Computed values

We ran PBEsol on HSE06 geometries on a nitrogen vacancy (VN) in beta-Si3N4 [P6_3/m] (charge +2, spin 1/2, on the N site with 3 Si at a mean 1.73 Å, about Cs symmetry, nucleus: N with 3 Si at 1.68 to 1.76 Å, 1.68 Å from the atom with the most spin, mean of 2 alike) (remark: this charge is never the stable one) and found that its ¹⁴N isotropic hyperfine coupling constant is 11.9 MHz, its ¹⁴N anisotropic hyperfine constant b (A∥ = a + 2b) is 2.12 MHz, its ¹⁴N quadrupole coupling constant e²qQ/h is -1.81 MHz and its ∫(ρ↑ − ρ↓) dV over the atom's Voronoi cell is 0.044 electrons.